Simulation summary

1. pristine W(110), reaction Zr(NMe2)4 → C8H23N4Zr* + H* (by C-H scission; Zr(NMe2)4 = tetrakis(dimethylamido)zirconium), at a gas pressure of 10 Pa, in a 1.13 nm² simulation cell: transition-state theory on rev-vdW-DF2//r²SCAN+rVV10 (remark: this method missed its lab check on sticking probabilities) log10 of the net rate per site in s⁻¹ at 150 °C, ignoring competing reactions 4.2, log10 of the net rate per site in s⁻¹ at 250 °C, ignoring competing reactions 4.1, log10 of the net rate per site in s⁻¹ at 350 °C, ignoring competing reactions 4.1, log10 of the net rate per site in s⁻¹ at 450 °C, ignoring competing reactions 4.1